{"compound": "normal-density amorphous SiO₂ generated by bond switching", "system": "one N2 molecule, one amorphous cell, at its Si8O8 ring bottleneck, nearest atom 2.03 Å from the center in the gas-free matrix, minimum penetrant–matrix distance N–O 2.52 Å", "method": "PBE0-D3(BJ) on r2SCAN+rVV10 geometries", "remark": "the same calculation in r2SCAN+rVV10 missed its lab check on average over such films; the glass is a bond-switching model; the top is approximate, as no saddle converged", "bottleneck energy of the easiest permeation path through the glass, relative to the permeant in vacuum [eV]": 1.06, "percolation barrier for diffusion through the glass, measured from the deepest site [eV]": 1.33}
{"compound": "methylated silica glass (SiCOH) with three Si atoms for every two methyl groups (simulation cell Si₂₇C₁₈O₄₅H₅₄)", "system": "one Xe atom, bottleneck of one cell, d(center–nearest atom) = 1.8 Å in the unperturbed host, guest–host d_min = 2.89 Å for Xe···H", "method": "rev-vdW-DF2 on r2SCAN+rVV10 geometries", "remark": "not checked against measurements; the glass is a bond-switching model; the top is approximate, as no saddle converged", "bottleneck energy of the easiest permeation path through the glass, relative to the permeant in vacuum [eV]": 0.52, "percolation barrier for diffusion through the glass, measured from the deepest site [eV]": 0.72}
{"compound": "fluorosilicate glass (SiOF) with 7% F (modelled as Si36F8O68)", "system": "one Ar atom, at one cell's bottleneck, centred 2.44 Å from the nearest atom of the undisturbed glass, closest contact Ar to F 2.76 Å", "method": "r2SCAN on r2SCAN+rVV10 geometries", "remark": "not checked against measurements; the glass is a bond-switching model", "bottleneck energy of the easiest permeation path through the glass, relative to the permeant in vacuum [eV]": 0.48, "percolation barrier for diffusion through the glass, measured from the deepest site [eV]": 0.56}
{"compound": "amorphous hydrogenated silicon nitride (SiN:H) with 20 atomic percent hydrogen (simulation cell Si₄₄N₆₂H₂₆)", "system": "one Ar atom, bottleneck site of one supercell, within a ring formed by 7 Si and 7 N atoms, centred 1.72 Å from the closest atom of the undistorted network, shortest contact Ar···H = 2.33 Å", "method": "r2SCAN on r2SCAN+rVV10 geometries", "remark": "not checked against measurements; the glass is a bond-switching model; bonds of the glass change", "bottleneck energy of the easiest permeation path through the glass, relative to the permeant in vacuum [eV]": 3.48, "percolation barrier for diffusion through the glass, measured from the deepest site [eV]": 2.80}
{"compound": "H₁₂Si₁₀₈ model of a-Si:H with 10% H", "system": "one Ne atom, diffusion bottleneck of a single cell, 8-atom Si ring, center 2.29 Å from the nearest atom of the guest-free host, shortest contact d(Ne–Si) = 2.47 Å", "method": "rev-vdW-DF2 on r2SCAN+rVV10 geometries", "remark": "not checked against measurements; a learned potential made the glass", "bottleneck energy of the easiest permeation path through the glass, relative to the permeant in vacuum [eV]": 2.09, "percolation barrier for diffusion through the glass, measured from the deepest site [eV]": 1.86}
{"compound": "hydrogenated amorphous carbon (a-C:H) with 36% H (modelled as C96H54)", "system": "one triplet O2 molecule, at one cell's bottleneck, in a ring of 26 C atoms, centred 1.43 Å from the nearest atom of the undisturbed glass, closest contact O to H 1.70 Å", "method": "r2SCAN on r2SCAN+rVV10 geometries", "remark": "not checked against measurements; the glass is a bond-switching model; the search can miss sites where the gas takes an electron or reacts", "bottleneck energy of the easiest permeation path through the glass, relative to the permeant in vacuum [eV]": 1.92}
{"compound": "a-SiO₂ (1 OH per 6 Si, Si₃₆O₇₅H₆ supercell)", "system": "one Ar atom", "method": "PBE0-D3(BJ) on r2SCAN+rVV10 geometries", "remark": "not checked against measurements; the glass is a bond-switching model", "energy barrier for permeation from the gas phase to the highest saddle point on the most favourable path through the glass, median across 5 simulation cells [eV]": 1.02, "overall diffusion barrier along the optimal minimum-energy path (MEP) through the glass, referenced to the lowest-energy site (5-cell median) [eV]": 1.27}
{"compound": "borophosphosilicate glass (Si₂₈B₆P₄O₇₅, B:P:Si = 3:2:14)", "system": "one CH4 molecule, at the diffusion bottleneck of one supercell, ring containing 7 Si, 1 B, 3 P and 11 O, centred 2.22 Å from the nearest atom of the undistorted network, closest approach H···O 2.15 Å", "method": "PBE0-D3(BJ) on r2SCAN+rVV10 geometries", "remark": "not checked against measurements; the glass is a bond-switching model", "bottleneck energy of the easiest permeation path through the glass, relative to the permeant in vacuum [eV]": 0.93, "percolation barrier for diffusion through the glass, measured from the deepest site [eV]": 1.22}